Computed values

At the r2SCAN on HSE06 geometries level, vanadium (V, which isn't a vacancy) on Si's site in Si2N2O (Cmc21) (charge -1, spin 1, about C1 symmetry) shows a sum of N atomic spin populations of 0.10 electrons, a sum of O atomic spin populations of 0.03 electrons, a sum of Si atomic spin populations of 0.06 electrons and a sum of V atomic spin populations of 1.80 electrons.